Formula & Symmetry & System & Method & Remark & Result \\
\hline
PtCoO2 & R-3m & - & PBEsol+SOC & - & density of states N(E) averaged over approximately EF ± 0.4 eV 0.291 states/eV per atom \\
PtAgF6 & R-3 & S-on-F substitution, sublattice concentration 1/24 & r2SCAN & - & density of states N(E) averaged over approximately EF ± 0.4 eV 0.606 states/eV per atom \\
Mg8Pd2Sn3 & Cmmm & neutral Mg vacancy (9-fold site), supercell of 26 atoms & LDA & - & density of states N(E) averaged over approximately EF ± 0.4 eV 0.350 states/eV per atom \\
La2Cu2O5 & Pbam & - & r²SCAN+SOC & - & density of states N(E) averaged over approximately EF ± 0.4 eV 0.237 states/eV per atom \\
CaC6 & P6_3/mmc & Zr-on-Ca substitution, sublattice concentration 1/8 & MS-B86bl & - & density of states N(E) averaged over approximately EF ± 0.4 eV 0.178 states/eV per atom \\
NbPd14Ag & P4/mmm & neutral Pd vacancy (site 3 of 5), supercell of 32 atoms & r2SCAN & - & density of states N(E) averaged over approximately EF ± 0.4 eV 1.026 states/eV per atom \\
Pd5CuAs & P4/mmm & - & WC & - & density of states N(E) averaged over approximately EF ± 0.4 eV 0.633 states/eV per atom \\
Y2Cu4AlGe3 & C222 & - & r²SCAN+rVV10 & - & density of states N(E) averaged over approximately EF ± 0.4 eV 0.296 states/eV per atom \\
V2MoAu & P4/mmm & neutral V-on-Au antisite, 32-atom cell & mBEEF & - & density of states N(E) averaged over approximately EF ± 0.4 eV 1.037 states/eV per atom \\
Ta4W3Mo4 & C2/m & - & rev-vdW-DF2 & - & density of states N(E) averaged over approximately EF ± 0.4 eV 0.546 states/eV per atom \\
Sc4Pt2AgCu & R-3m & neutral Ag-on-Cu antisite defect, supercell of 32 atoms & r2SCAN & - & density of states N(E) averaged over approximately EF ± 0.4 eV 0.634 states/eV per atom \\
TiPd5Si & P4/mmm & - & HSE06 & - & density of states N(E) averaged over approximately EF ± 0.4 eV 0.398 states/eV per atom \\
CuSbSe & P2_13 & Mn-on-Cu substitution, 12.5% Mn-doped & PBEsol & - & density of states N(E) averaged over approximately EF ± 0.4 eV 0.445 states/eV per atom; spin polarization around the Fermi energy -18.00 %; total spin moment ms of the cell 1.642 μ_B; largest on-site spin moment 2.135 μ_B \\
AgAl5 & P4/mmm & Sn-on-Al substitution (site 1 of 3), sublattice concentration 1/20 & LDA & doubtful & density of states N(E) averaged over approximately EF ± 0.4 eV 0.349 states/eV per atom \\
Ni2SnAs & Pmmn & Ge-on-Sn substitution, sublattice concentration 1/8 & N12 & - & density of states N(E) averaged over approximately EF ± 0.4 eV 0.497 states/eV per atom \\
Ag4Al7 & P1 & - & r²SCAN+rVV10 & - & density of states N(E) averaged over approximately EF ± 0.4 eV 0.301 states/eV per atom \\
Ta4FeP & P4/mcc & neutral P-on-Fe antisite defect, supercell of 24 atoms & HSE12 & - & density of states N(E) averaged over approximately EF ± 0.4 eV 0.375 states/eV per atom \\
La5CoAu2 & Pbam & - & PBEsol & - & density of states N(E) averaged over approximately EF ± 0.4 eV 1.076 states/eV per atom; GH 12.87 GPa; Young's modulus (Voigt–Reuss–Hill average) 35.76 GPa; Voigt-Reuss-Hill Poisson ratio ν_VRH 0.389; vL (polycrystal) 2.866 km s⁻¹; polycrystalline transverse sound velocity 1.222 km s⁻¹ \\
Sr2MgCu3As4 & C222 & - & PBEsol & - & density of states N(E) averaged over approximately EF ± 0.4 eV 0.153 states/eV per atom \\
Fe3Al & Fm-3m & Cd-on-Fe substitution (next to 8 Fe), sublattice concentration 1/24 & SOGGA11 & - & density of states N(E) averaged over approximately EF ± 0.4 eV 1.159 states/eV per atom; spin polarization around the Fermi energy -15.30 %; largest on-site spin moment 2.302 μ_B \\
AsS & C2/m & - & rVV10 & - & density of states N(E) averaged over approximately EF ± 0.4 eV 0.128 states/eV per atom; GH 10.12 GPa; Young's modulus (Voigt–Reuss–Hill average) 26.62 GPa; Voigt-Reuss-Hill Poisson ratio ν_VRH 0.316 \\
HfSn4Se10 & C2/m & Sb-on-Se substitution (site 4 of 5), sublattice concentration 1/20 & rVV10 & doubtful: it relaxed to a cell whose proportions differ from the given one's by over 8% & density of states N(E) averaged over approximately EF ± 0.4 eV 0.309 states/eV per atom \\
Y10In3Sn3 & P-62m & neutral Y vacancy (next to 3 In, 3 Sn and 2 Y), 32-atom cell & HSE06 & - & density of states N(E) averaged over approximately EF ± 0.4 eV 0.658 states/eV per atom \\
L12 PtNi3 & Pm-3m & Al-on-Ni substitution, sublattice concentration 1/24 & PBEsol & - & density of states N(E) averaged over approximately EF ± 0.4 eV 1.473 states/eV per atom; spin polarization around the Fermi energy -46.91 %; total spin moment ms of the cell 16.68 μ_B; largest on-site spin moment 0.684 μ_B \\